Compound	Space group	Method	Remark	Energy of mixing from Sc and La in the P63/mmc structure [meV/atom]
LaSc<sub>7</sub>	P-6m2, #187	PET-OMat-S (machine-learned potential)	doubtful: the cell and its end members may not have kept one structure	39.65